Simulation summary

With HSE06+SOC, we obtain for Al0.8125Ga0.1875P/Al0.875Ga0.125P0.875Sb0.125 on Al0.1875Ga0.8125P(001) a conduction band discontinuity ΔE_c (positive if higher in the second layer) of -0.095 eV, a valence band discontinuity ΔE_v (positive if higher in the first layer) of -0.559 eV, a calculated band gap of the first layer of 2.217 eV and a calculated band gap of the second layer of 1.563 eV.
With r2SCAN+rVV10, we obtain for I-42d AgAlS2(101) on top of P63/mmc MoS2(0001) a work of separation W_sep of 0.32 J/m², a smallest cross-interface atomic separation of 2.67 Å and a dipole potential step across the interface of 0.34 eV.
With r2SCAN+rVV10, we obtain for Im-3m Mo(110) on top of Pm-3m SrTiO3(110) a smallest cross-interface atomic separation of 2.03 Å and a dipole potential step across the interface of 0.66 eV.
Calculations on TiN on O-terminated diamond(110) with r2SCAN with HSE06 band edges (remark: this method failed its lab check) yield an E_c − E_F at the interface of 3.36 eV and an E_F − E_v at the interface of 1.94 eV.
With r2SCAN+rVV10, we obtain for Al3Sc(111)/LiF(001) an interlayer distance at the interface of 2.41 Å.
Calculations on TiFe in contact with Si(001) with r2SCAN with HSE06 band edges (remark: this method failed its lab check) yield an E_c − E_F at the interface of 0.43 eV and an E_F − E_v at the interface of 0.69 eV.
Calculations on the C2/m Y2Si2O7(010)/C2/c GdNbO4(110) interface with r2SCAN+rVV10 with HSE06 band edges (remark: 4f levels left out) yield a valence band discontinuity ΔE_v (positive if higher in the film) of 0.01 eV and a conduction band discontinuity ΔE_c (positive if higher in the film) of 1.44 eV.
With r2SCAN+rVV10 with HSE06 band edges, we obtain for I-43d Bi4Si3O12(100) on Fm-3m SrTe(100) a valence band discontinuity ΔE_v (positive if higher in the film) of -2.84 eV.